C on Hf's site near the interface of monoclinic HfO2(001) on amorphous SiO2, distance from interface 2 into m-HfO2: 0.4 Å, site bonded to 7 oxygen atoms
functional: r2SCAN
remark: one site in one model; shallow levels aren't counted; includes a wider rearrangement of the stack; its depth differs with its charge
stable charge with the Fermi level at the VBM of monoclinic HfO2: 1 e
stable charge with the Fermi level at the CBM of monoclinic HfO2: -2 e